Task: estimate the r²SCAN+rVV10 result for the (001) Bi3SeS3 surface (P21/m, #11) (terminated by Bi over 2 S).
Answer: outward displacement of the outermost Bi atoms relative to the slab centre -0.01 Å

Q: What does r²SCAN give for a pair made of Ga replacing Hf and Y replacing Zr (Ga_Hf–Y_Zr) in ordered Hf0.5Zr0.5O2 (Pc, #7) (alloy with ordered site occupancy) (remark: the host may rearrange around Ga_Hf–Y_Zr(+2); the host may rearrange around Ga_Hf(+1); the host may rearrange around Y_Zr(+1))?
A: The binding energy of the complex (positive = bound) for Ga_Hf^{+} + Y_Zr^{+} → (Ga_Hf–Y_Zr)^{2+} is 0.69 eV.

Task: estimate the r²SCAN with HSE06 band edges result for an O vacancy defect (Vac_O) in Ba2Al2O5 (Imma, #74) (4c site at fractional coordinates (0.25, 0.25, 0.25), growth optimized for forming this defect) (remark: further charges may be stable; The perfect crystal gains by a distortion that a defect or a carrier set off in another calculation, so it is probably unstable at 0 K, and these numbers are for the undistorted form; From another starting structure this defect rearranged the whole cell, so a lower form exists, its energies are upper limits, and its levels may be wrong).
Answer: charge-state +2 formation energy (E_F at the VB maximum) -3.15 eV, charge-state +1 formation energy (E_F at the VB maximum) -1.25 eV and charge-state 0 formation energy (E_F at the VB maximum) 1.14 eV

Task: estimate the r²SCAN with HSE06 band edges result for N on Zn's site in Mg2ZnN2 (I4/mmm) (remark: further charges may be stable).
Answer: ε(3+/+) − E_v 0.40 eV and E_c − ε(3+/+) 0.93 eV